Calculated properties

Formula  Case  Functional  Remark  Result
V_O + H near the interface of a-SiO2 on a-InGaZnO4 (model 2)  3.2 Å from interface 1 on the amorphous InGaZnO4 side  TASK  one site in one model; a metastable level in HSE06; the glass itself may hold the carrier; the passivant doesn't stay bonded at the defect; includes a wider rearrangement of the stack; the same calculation in HSE06 missed its lab check  +2/+1 CTL referenced to the VBM of amorphous InGaZnO4 0.46 eV
near-interfacial V_O in an amorphous Al2O3/InGaZnO4 bilayer, both layers amorphous  2.0 Å from interface 1 on the amorphous Al2O3 side  HISS  one site in one model; a metastable level in HSE06; the same calculation in HSE06 missed its lab check  +1/0 CTL referenced to the VBM of amorphous InGaZnO4 2.92 eV
near-interfacial V_O in an amorphous HfO2/InGaZnO4 bilayer, both layers amorphous  a-InGaZnO4 side, 0.1 Å from interface 2, local coordination 2 Hf + 1 In + 1 Zn  TASK  one site in one model; one charge is only metastable; the glass itself may hold the carrier; a nearby site is lower; a lower state of another sort isn't counted; a lower structure may be missing; the same calculation in HSE06 missed its lab check  +2/0 CTL referenced to the VBM of amorphous InGaZnO4 3.12 eV